perovskite BaZrO3 with 1 Bi and 1 Na both substituting for Ba per 8 formula units (most stable configuration found, stress-free, Pm symmetry) was studied in r2SCAN+rVV10 (remark: not checked against measurements), where its share of O in the valence band edge equals 0.99, its share of Zr in the conduction band edge equals 0.85, its share of O in the conduction band edge equals 0.08 and its share of Ba in the conduction band edge equals 0.05.

Within r2SCAN+rVV10, perovskite SrZrO3 with 1 Sc for Zr and 1 F for O in 8 formula units (lowest arrangement found, stress-free, space group P1) (remark: not checked against measurements) is found to have a share of O in the valence band edge of 0.94, a share of Zr in the conduction band edge of 0.85, a share of Sr in the conduction band edge of 0.07 and a share of O in the conduction band edge of 0.06.

Within r2SCAN+rVV10, perovskite BaTiO3 with 6 Ba replaced by Pb in a supercell of 8 formula units (one SQS supercell relaxed to zero stress, P4mm symmetry) (remark: not checked against measurements) is found to have a share of O in the valence band edge of 0.66, a share of Pb in the valence band edge of 0.33 and a share of Ti in the conduction band edge of 0.98.

perovskite SrHfO3 with 1 Zn and 2 Nb both substituting for Hf per 8 formula units (space group P-1, lowest-energy configuration sampled, fully relaxed at zero pressure) was studied in r2SCAN+rVV10 (remark: not checked against measurements), where its share of O in the valence band edge equals 0.72, its share of Zn in the valence band edge equals 0.24, its share of Nb in the conduction band edge equals 0.61, its share of Hf in the conduction band edge equals 0.22 and its share of O in the conduction band edge equals 0.14.

Within r2SCAN+rVV10, perovskite SrZrO3 with 1 Mg for Zr and 2 Ta for Zr in 8 formula units (lowest arrangement found, stress-free, space group P-1) (remark: not checked against measurements) is found to have a share of O in the valence band edge of 0.95, a share of Ta in the conduction band edge of 0.44, a share of Zr in the conduction band edge of 0.43 and a share of O in the conduction band edge of 0.09.

Within r2SCAN+rVV10, Er-substituted SrTiO3 perovskite (2 Er replacing Ti, 1 O vacancy, 8-f.u. cell) (most stable configuration found, fully relaxed cell, P1 symmetry) (remark: not checked against measurements; 4f levels left out) is found to have a share of O in the valence band edge of 0.96, a share of Ti in the conduction band edge of 0.83, a share of O in the conduction band edge of 0.09 and a share of Er in the conduction band edge of 0.05.